With r2SCAN, we obtain for a Rh dopant on a Ge site in GeSi3 (P-4m2) (ordered phase of the alloy) a distance from the Rh atom to its nearest neighbour, Si (charge +1) of 2.32 Å, a displacement of the Rh atom from the lattice site (charge +1) of 0.06 Å, a distance from the Rh atom to its nearest neighbour, Si (charge 0) of 2.31 Å, a displacement of the Rh atom from the lattice site (charge 0) of 0.07 Å, a distance from the Rh atom to its nearest neighbour, Si (charge -1) of 2.29 Å and a displacement of the Rh atom from the lattice site (charge -1) of 0.07 Å.